crystal; case; theory; remark; mean bond distance of the stretching bonds [angstrom]; Cartesian IFC between the bonded atoms in the bond direction [eV/Å²]
hydroxylated α-cristobalite SiO2(101) (single silanols, 4.9 OH/nm²); band of the O-H stretch of OH bonded to Mg and Si (one mode per cell) at the reacting site after the step Mg-O-H* + HfCl4 → Mg-O-HfCl3* + HCl (earlier: MgCp2 binds at O-H and loses Cp as CpH, then H2O replaces the grafted group's Cp with OH, releasing CpH), simulation cell of 1.6 nm²; r²SCAN+rVV10; the product may have lower forms; 0.966; 48.2